We ran PBE on monoclinic Al2Hf5N2Zr (space group Cm, monoclinic) and found that its atomic volume is 17.0 Å3/atom.
When cubic AgW3 (space group Pm-3m, cubic) is calculated with EAM (force field), the atomic volume is 17.6 Å3/atom.